[r2SCAN] AgCu5 [P-62m], on the lattice of AgZn5 (remark: doubtful: a control may not isolate what it is meant to, or may not be quite as described): Drude plasma energy (mean over directions) = 7.279 eV, Drude plasma energy (in the basal plane) = 7.373 eV, Drude plasma energy (along c) = 7.085 eV, resistivity times mean free path, ρλ (mean over directions) = 8.941 10⁻¹⁶ Ω m², resistivity times mean free path, ρλ (in the basal plane) = 8.497 10⁻¹⁶ Ω m², resistivity times mean free path, ρλ (along c) = 9.983 10⁻¹⁶ Ω m²
[r2SCAN] As₂KMg₃PZn [Pmm2]: lowest optical phonon at the zone centre (negative if imaginary) = 10.61 cm⁻¹, mean electronic relative permittivity = 7.094, long-wavelength refractive index (mean over directions) = 2.663
[r2SCAN] LiScAuTl [F-43m] (remark: doubtful: the gap is so narrow that the bands may be inverted): mean electron effective mass = 0.71 electron masses
[PET-MAD-S 1.6 (machine-learned potential)] WC-type ZrSe [P-6m2]: lowest optical phonon at the zone centre (negative if imaginary) = 223.7 cm⁻¹
[PBEsol] Co₂PdPtSi₂ [P4mm], uniaxial strain ε = +0.75% along [110]: lowest optical phonon at the zone centre (negative if imaginary) = 99.51 cm⁻¹
[PET-OMat-S (machine-learned potential)] AgGaZn₂ [P4/mmm] (remark: doubtful: the cell is unstable against strain in DFT): elastic constant C11 = 92.33 GPa, elastic constant C12 = 54.91 GPa, elastic constant C13 = 54.28 GPa, elastic constant C33 = 107.4 GPa, elastic constant C44 = -22.02 GPa
[PBEsol] Au₂GaTi [P6₃/mmc]: density of states within about 0.2 eV of the Fermi level = 0.691 states/eV per atom, shear modulus (Hill average) = 42.77 GPa, Young's modulus (Hill average) = 117.2 GPa, elastic constant C11 = 210.0 GPa, elastic constant C12 = 137.7 GPa, elastic constant C13 = 103.3 GPa
[HISS] BIn₂N₅Y₂ [R3̄m]: calculated band gap = 2.53 eV
[PBEsol] AuInSb₂ [Cmmm]: formation energy = -0.06 eV per atom
[LDA] GaMg₂Si [C2]: volume = 18.9 Å³ per atom
[SevenNet-0 (machine-learned potential)] InSn [P4/mmm] (remark: without LO-TO splitting): highest zone-center phonon frequency = 48 cm⁻¹
[LAK] Al₂LaSi₂Y [P3̄m1]: density of states within about 0.2 eV of the Fermi level = 0.254 states/eV per atom
[LDA] NaSnBr₃ (sodium tin tribromide) [Cmc2₁], under biaxial strain of +1% in the (010) plane: calculated band gap = 2.11 eV
[PET-OMat-S (machine-learned potential)] Mg₂PdPtSi₄Sr₂ [C222], under biaxial strain of +0.75% in the (100) plane: energy relative to the unstrained cell = 1.010 meV/atom, mean in-plane stress, positive in tension = 1.111 GPa
[HSE06] AgC₂K [P4/mmm] (remark: doubtful: it includes the strain energy of another functional's geometry): formation energy = 0.33 eV per atom
[LDA] RuRh [P4/mmm]: volume = 13.2 Å³ per atom
[PBEsol] Ba₂C₃CdN₆ [C2/m]: mean electronic relative permittivity = 3.725, long-wavelength refractive index (mean over directions) = 1.930
[SevenNet-l3i5 (machine-learned potential)] K2Li2ThS4 [C2/m]: volume = 24.8 Å³ per atom
[HSE06] InYSn2 [P4/mmm]: calculated band gap = 0.00 eV
[PBEsol] TaW5 [Cmmm], -1.2% uniaxial strain along [001]: lowest optical phonon at the zone centre (negative if imaginary) = 152.9 cm⁻¹
[mBEEF] TiZn [P4/nmm] (remark: doubtful: it includes the strain energy of another functional's geometry): formation energy = -0.17 eV per atom
[CAM-B3LYP] BGa₂InPSb₃ [Cm]: calculated smallest direct gap = 2.045 eV
[r2SCAN] In₃VZr₂ [R3̄m]: volume = 21.0 Å³ per atom
[HSE06] Cs₂S₃SeSn₂Sr [Cm]: calculated band gap = 1.38 eV